transition-state theory on ωB97M-V//r2SCAN+rVV10 predicts that Mo(CO)6 adsorbed on dehydrated a-SiO2 (1.4 free OH nm⁻², strained and exposed Si) (in-plane cell area 1.45 nm², pressure of the gas 10 Pa) (remark: not checked against measurements; one patch of a glass that a learned potential made; the slab has a lower form) has a log10 of the equilibrium fractional coverage by the intact molecule, ignoring reactions (250 °C) of -7.3.
PBEsol gives the band of the bend of SiH bonded to Ge and two Si (2 modes per cell) at the reacting site after the step H* + H* → H2(g) (at two bonded surface atoms (Si-H and Ge-H)) on Si(110) with a chemisorbed hydrogen overlayer (slab model with a cell area of 1.3 nm²) (remark: not checked against measurements; the product may have lower forms; rough, from few k-points) an infrared intensity (per cell, summed over both in-plane directions) of 520 km/mol.
HSE06 gives Si on Hf's site in a stack of monoclinic HfO2(010) between W(110) electrodes with 5.6 more O per nm² (2.0 Å from the electrode's outer plane at interface 1, at a site bonded to 6 O, 9.4×10¹³ per cm²) (remark: one site in one model; includes another atom's leaving its site; includes a wider rearrangement of the stack; another form of the defect shifts it differently; only its sign was checked against measurements) a shift of the electron barrier (positive if the effective work function rises) of 0.33 eV.
HSE06 (partly with r2SCAN force constants) + T-matrix and Boltzmann transport gives a chromium-on-zinc substitution in indium gallium zinc oxide in R3m (ordered structure, charge state +2, 2 unpaired electrons, phonon-carrier scattering neglected, defect concentration 1×10²⁰ cm⁻³, directionally averaged) (remark: the same calculation in r2SCAN missed its lab check on dopants that give free carriers; leaves out scattering by the defect's spin or reorientation; the real, disordered material conducts heat much less well) a lattice thermal conductivity at 300 K (with only the defect's mass change) of 25.2 W/(m K).
r2SCAN+rVV10 predicts that an orthorhombic (Pca2_1) HfO2(001) ferroelectric capacitor with N-terminated WN(0001) electrodes at zero bias (8 cation planes thick, NiAs-type WN strained to fit the film, abrupt single-domain model, polarization counted from cubic fluorite, at the interface that the polarization points away from) (remark: not checked against measurements; the electrode is strained by up to 6.7%; an electrode reconstructed) has a distance from the film's outermost cations to the electrode's first plane of 3.79 Å, a buckling of the electrode's first plane of 0.28 Å, a Bader charge of the nearer half of the electrode of 2.45 e/nm², a mean Bader charge of the film's outermost O of -1.20 e and a greatest height of the film's O beyond its outermost cations of 1.61 Å.
harmonic transition-state theory on RPBE//rev-vdW-DF2 predicts that the reaction SiF* + H* → HF* + Si* on Ru(0001) has a log10 of the forward rate constant in s⁻¹ (200 °C, per site at unit coverages) of -11.6, a log10 of the forward rate constant in s⁻¹ (300 °C, per site at unit coverages) of -7.2, a log10 of the forward rate constant in s⁻¹ (400 °C, per site at unit coverages) of -4.1 and a log10 of the backward rate constant in s⁻¹ (300 °C, per site at unit coverages) of 9.8.
r2SCAN+rVV10 gives the reaction MoCl5 → MoCl4* + Cl* at a full inhibitor layer of butanethiol (bound by BuSH + OH* → C4H9S* + H2O; 3.1 per nm²) on amorphous Ta2O5 with 4.7 OH per nm² (1.27 nm² cell) (remark: not checked against measurements; an unconfirmed saddle; one patch of a glass that a learned potential made; the slab has a lower form) an activation barrier (from the adsorbed state) of 0.82 eV.
binary-encounter-Bethe (BEB) theory on Hartree-Fock orbitals with an ωB97M-V threshold gives gaseous SiCl2(OSiMe3) (name: dichloro(trimethylsiloxo)silicon) (remark: not checked against measurements) an electron-impact ionization rate coefficient (Maxwellian electrons, kT = 2 eV) of 3.8e-16 m³/s, an electron-impact ionization rate coefficient (Maxwellian electrons, kT = 3 eV) of 3.3e-15 m³/s, an electron-impact ionization rate coefficient (Maxwellian electrons, kT = 5 eV) of 2.4e-14 m³/s and an electron-impact ionization rate coefficient (Maxwellian electrons, kT = 10 eV) of 1.4e-13 m³/s.
ωB97M-V/SMD//B3LYP-D4 with no outer waters gives the aqueous conversion of [In(C3H4N2)(OH)(H2O)4]²⁺ (octahedral, singlet, ligand bound by 1 ring N, protonated at ring N) to [In(C3H4N2)(OH)(H2O)5]²⁺ (pentagonal bipyramidal, singlet, ligand bound by 1 ring N, protonated at ring N) (balanced by liquid water; ligand, in any protonation state: pyrazole) (remark: not checked against measurements) a standard Gibbs energy change at 25 °C of 16.6 kJ/mol.
RPBE predicts that the Σ57 (227)[1-10] symmetric tilt grain boundary in fcc Al (remark: not checked against measurements) has a work of separation of 1.45 J/m².
transition-state theory on rev-vdW-DF2//r2SCAN+rVV10 gives the reaction O-H* + SiMe3Cl → O-SiMe3* + HCl (SiMe3Cl = chlorotrimethylsilane) on OH-terminated amorphous HfO2 (6.7 OH nm⁻²) (in-plane cell area 1.19 nm², pressure of the gas 10 Pa) (remark: this method missed its lab check on sticking probabilities; a lower path may exist; one patch of a glass that a learned potential made; the adsorbed product is no minimum) a log10 of the net rate per site in s⁻¹, ignoring competing reactions (150 °C) of -3.7, a log10 of the net rate per site in s⁻¹, ignoring competing reactions (250 °C) of -3.0, a log10 of the net rate per site in s⁻¹, ignoring competing reactions (350 °C) of -2.5 and a log10 of the net rate per site in s⁻¹, ignoring competing reactions (450 °C) of -2.2.
RPBE//rev-vdW-DF2 predicts that COOH on O-precovered Mo(110) (10.7 O/nm²) (periodic surface cell of 1.12 square nanometres) (remark: the same calculation in rev-vdW-DF2 missed its lab check on clean surfaces; the layer has a lower arrangement that the search missed) has a formation energy (against H2O(g), CH4(g) and H2(g)) of 1.70 eV and a change in adsorption energy from the clean surface (positive if weaker) of 0.16 eV.
PBEsol predicts that Si migration by the vacancy mechanism in W in Im-3m (path: the lowest for long-range travel, on W's site, paired with a vacancy of W) has a migration barrier of 1.85 eV.
r2SCAN+rVV10 gives Zn+V co-substituted AlN in the zinc blende structure (cation site fractions: Zn 8.33%, V 4.17%) (cell and ions relaxed to zero stress, single Al42Zn4V2N48 SQS cell) (remark: not checked against measurements) an energy relative to the wurtzite phase of 80.5 meV per formula unit.